Computed values

CdZn7Te8 [R3m], +2% biaxial strain in the (0001) plane, other dimensions held | bond-order (force field) | elastic strain energy: 7.590 meV/atom | mean in-plane normal stress in the tension-positive convention: 2.016 GPa
Ga4TeSeS2 [P3m1], +2% uniaxial strain along [1-100], other dimensions held | PBE+D3(BJ) | elastic strain energy: 2.539 meV/atom | stress along the uniaxial loading direction (positive for tension): 1.768 GPa